quartz (silica) (#154), Na_{i}-Zr_{Si}, charge 0, spin 1/2, about C1 symmetry, nucleus: Na with 6 O at 2.14 to 2.47 Å, part of the defect, 3.16 Å from the atom with the most spin | r²SCAN on HSE06 geometries (remark: this charge is never the stable one; the isotropic part lacks core polarization) | isotropic ²³Na hyperfine coupling a: 12.3 MHz | axial ²³Na hyperfine coupling b (A∥ = a + 2b): 0.52 MHz
Si–O bond-breaking reaction of the SiO2 model cluster Si(OH)F2-OSi(OH)3 with HF and HCl in water, 3 extra explicit H2O, [preassociated etchant] = 1 M, associative mechanism | ωB97M-V/C-PCM//B3LYP-D4 (remark: this method missed its lab check) | Gibbs energy barrier at 25 °C (largest rise from the reactants or any minimum reached first): 36.1 kJ/mol | log10 of the Eyring rate per bond in s⁻¹ (25 °C, 1 mol/L of preassociated etchant): 6.5
anatase-type TiO2 with Ti-site co-doping by 1 In and 1 P per 16 formula units, lowest-energy config. found, stress = 0, SG Pm, ideal anatase axes a ≤ b | DFT-PBEsol (remark: the same calculation in r2SCAN+rVV10 missed its lab check; the cell is polar, so this may be a frozen ferroelectric's response) | soft-mode frequency along a: 53 cm-1 | soft-mode frequency along b: 135 cm-1 | soft-mode frequency along c: 297 cm-1 | soft-mode share of the ionic permittivity along a: 0.42 | soft-mode share of the ionic permittivity along b: 0.11 | soft-mode share of the ionic permittivity along c: 0.13
alpha-Al2O3 (R-3c), Ta on Al's site, net spin 1 μB at charge -3 and 0 μB at charge -4, in a metastable form at charge -4 | DD-r²SCAN + one-dimensional multiphonon theory with HSE06 coupling (remark: one charge is never the lowest (negative U); the repulsion is overstated; depends on where the coupling is taken; such values missed their lab check badly, and real capture can be far faster) | direct multiphonon capture cross-section at 300 K (electron capture at charge -3): 9.6e-21 cm²
non-crystalline HfO2 with 6.7 surface OH per nm², reaction O-H* + O-HfCl3* → (O)2HfCl2* + HCl (later ligand exchange; following O-H* + HfCl4 → O-HfCl3* + HCl; the grafted Hf is bonded to one O and one OH of the surface), 1.19 nm² supercell | RPBE//r²SCAN+rVV10 (remark: not checked against measurements; may be largely strain; one patch of a glass that a learned potential made) | reaction energy (to the separated products): 0.96 eV | reaction energy (to the adsorbed products, before desorption): 0.92 eV | desorption energy of the gaseous product: 0.04 eV
deposition of MoSi2(s) from MoF5(g) and 13/4 SiH2I2(g), releasing 5/4 SiF4(g) and 13/2 HI(g) | optB88-vdW//rev-vdW-DF2 (remark: this method missed its lab check, putting depositions too far uphill) | electronic reaction energy: -2.60 eV | reaction free energy with each gas at 1 bar (200 °C): -4.43 eV | reaction free energy with each gas at 1 bar (300 °C): -4.76 eV | reaction free energy with each gas at 1 bar (400 °C): -5.09 eV
TiSi2O6 glass, one CH4 molecule, at one cell's bottleneck, in a ring of 4 Ti, 4 Si and 8 O atoms, centred 1.79 Å from the nearest atom of the undisturbed glass, closest contact H to O 2.20 Å, at the transition state | r²SCAN+rVV10 (remark: a learned potential made the glass; bonds of the glass change) | harmonic wavenumber of the guest with the glass held still (13th highest mode): 290 cm-1 | harmonic wavenumber of the guest with the glass held still (14th highest mode): 230 cm-1
wurtzite zinc oxide (#186), Na_{Zn}-Cu_{Zn}, charge -1, spin 1/2, about Cs symmetry, nucleus: O with 3 Zn at 1.96 to 1.98 Å and 1 Cu at 1.99 Å, 1.99 Å from the atom with the most spin | hybrid DFT (HSE06) | principal ¹⁷O hyperfine value (smallest in size): -0.29 MHz | principal ¹⁷O hyperfine value (middle in size): 0.74 MHz | principal ¹⁷O hyperfine value (largest in size): -13.8 MHz | core-polarization part of the isotropic ¹⁷O hyperfine coupling: 3.35 MHz